Simulation summary

Within DFT (r2SCAN), sulfur dissolved at low concentration in TaNb4C4 [#87] is found to have an enthalpy of solution of S substituting for C of 0.32 eV, a C-site substitutional solution enthalpy of S at solute saturation of 2.15 eV and a change in supercell volume on replacing one carbon atom with sulfur of 8.7 Å^3.
perovskite CaTiO3 [#62] was studied in DFT (r2SCAN) (remark: no self-trapped carrier was found), where its self-trapping energy E_ST for electrons equals 0.00 eV.